Compound & Symmetry & Case & Functional & Remark & Result & measured \\
\hline
Sn4CuAu2 & C2/m & - & HSE & doubtful: it includes the strain energy of another functional's geometry & E_form -0.07 eV/atom & - \\
fergusonite lutetium orthoniobate & C2/c & - & r²SCAN & - & computed band-gap energy 4.09 eV & - \\
Al3InN3P & P3m1 & S_{P} center, 1 in 4 & DFT-LDA & - & near-Fermi-level density of states (DOS, window half-width ≈ 0.4 eV) 0.079 states/eV per atom & - \\
Ba2IrNiZn6 & R-3m & (11-20) surface, 13.2 Å film & GGA-PBEsol & - & WF 3.37 eV & - \\
Cs2PtF6 (caesium hexafluoroplatinate(IV)) & Fm-3m & (110) slab, 6.3 Å film & vdW-DF-C09 & - & electron affinity (EA) 3.66 eV & - \\
Ta3B4 & Immm & Cu_{Ta} center (7-fold site), 1 in 15 & HSE & - & near-Fermi-level density of states (DOS, window half-width ≈ 0.4 eV) 0.176 states/eV per atom & - \\
Li3CuCl4 & R3m & (11-20) surface, 7.6 Å film & HISS & - & computed direct band gap 4.935 eV & - \\
La2MgCa & P4mm & neutral La_{Ca} center, 32-atom cell & r²SCAN & - & mean outward relaxation of the nearest neighbours around the defect -0.068 Å; largest atomic shift in the host crystal 0.360 Å & - \\
2H-NbTe2 & P63/mmc & neutral Te interstitial, 24-atom cell, Te-rich & optB88-vdW & doubtful: it includes the strain energy of another functional's geometry & energy of formation 3.09 eV & - \\
NbTi4C4 & I4/m & Si_{C} center, 1 in 16 & HSE & doubtful: it includes the strain energy of another functional's geometry & substitution energy E_sub 3.48 eV & - \\
NiMo4Ta5(110) surface & P4/mmm & 6.8 Å film & GGA-PBEsol & - & E_surf 2.92 J m⁻² & - \\
BaAlSnH & - & (11-20) film, about 11 Å thick (on the ordered crystal's own axes), with Cl for the outermost H & HSE & - & computed direct band gap 0.967 eV & - \\
ScNi2Si & P63/mmc & neutral Ni vacancy, 32-atom cell & r²SCAN & - & near-Fermi-level density of states (DOS, window half-width ≈ 0.4 eV) 0.506 states/eV per atom & - \\
PtNb2Se6 & C2/m & - & PET-OMat-S (machine-learned potential) & doubtful: it includes the strain energy of another functional's geometry & E_form -0.69 eV/atom & - \\
SnSSe & P3m1 & neutral S-on-Sn antisite (site 3 of 4), 36-atom cell, from the pure elements & rev-vdW-DF2 & - & energy of formation 1.80 eV & - \\
Ga2CoIr2FeHf2 & P-4m2 & - & OFR2 & - & near-Fermi-level density of states (DOS, window half-width ≈ 0.4 eV) 0.293 states/eV per atom; spin polarisation near the Fermi level 16.20 %; maximum atom-resolved spin moment 1.144 Bohr magnetons & - \\
Ba2P7Br & P21/m & - & TASK & - & computed max. energy gap near EF 2.404 eV; computed highest occupied to lowest unoccupied eigenvalue gap 2.404 eV & - \\
CuTi6Se2 & P-62m & - & SevenNet-0 (machine-learned potential) & - & bulk modulus B 98 GPa & - \\
GaSrSiH(11-20) surface & P3m1 & 6.2 Å film & HSE12 & doubtful: it includes the strain energy of another functional's geometry & E_surf 0.93 J m⁻² & - \\
Sr2Cu & I4/mmm & (110) surface, 8.0 Å film & rev-vdW-DF2 & - & WF 2.65 eV & - \\
Zr3ScY2N6 & C2/m & - & r2SCAN+SOC & doubtful: it includes the strain energy of another functional's geometry & E_form -2.01 eV/atom & - \\
Al3Ir2La & Cmcm & - & r²SCAN & - & E_form -0.93 eV/atom & - \\
RuW2HfO8 & Cmm2 & N_{O} center (site 1 of 4), 1 in 16 & HSE & - & substitution energy E_sub 2.76 eV & - \\
Sn2TiS6 & P-31m & - & r2SCAN+D3(BJ) & - & atomic volume 22.0 Å³ per atom & - \\
Ta5RhPt4 & P4/mmm & (101) surface, 11.1 Å film & r2SCAN+rVV10+SOC & - & near-Fermi-level density of states (DOS, window half-width ≈ 0.2 eV) 0.852 states/eV per atom & - \\
CuNaK2F6 elpasolite & - & - & r²SCAN & - & length of lattice vector a 8.179 Å & a = 8.203 Å (cubic elpasolite) \\
Zn2AuRu & P4/mmm & neutral V_{Zn} center, 32-atom cell & GGA-PBEsol & - & near-Fermi-level density of states (DOS, window half-width ≈ 0.4 eV) 0.512 states/eV per atom & - \\
Sr2MgRh4Ge3 & P-4m2 & neutral Ge vacancy (5-fold site), 30-atom cell & r2SCAN+SOC & - & near-Fermi-level density of states (DOS, window half-width ≈ 0.4 eV) 0.400 states/eV per atom & - \\
Ni2Ge (dinickel germanide) & P63/mmc & Ta_{Ge} center, 16.7% Ta & r2SCAN+SOC & - & near-Fermi-level density of states (DOS, window half-width ≈ 0.4 eV) 0.495 states/eV per atom & - \\
Cu2LaSrAs2 & P-3m1 & Ba_{Sr} center, 1 in 4 & HSE & - & near-Fermi-level density of states (DOS, window half-width ≈ 0.4 eV) 0.304 states/eV per atom & - \\
ZrV4Ru5 & P4/mmm & (110) surface, 6.3 Å film & r²SCAN & - & WF 4.56 eV & - \\
Al4Ru5Nb(110) surface & P4/mmm & 6.4 Å film & HSE & - & WF 4.70 eV & - \\